With DFT (r2SCAN), we obtain for an In atom (bonded to 5 O; 3.92 Å from the defect) at interstitial H (charge -1; as H on metal; nearest metals Zn at 1.6 Å, Zn at 1.8 Å, Ga at 2.6 Å, Zn at 2.7 Å and In at 3.2 Å) in amorphous InGaZnO4 (remark: such values missed their lab check, which had only other elements; a learned potential made the glass; usually not the lowest form at this charge; the sign means little, as η is near 1) a quadrupole coupling C_Q of ¹¹⁵In of 154 MHz and a field-gradient asymmetry η of 0.94.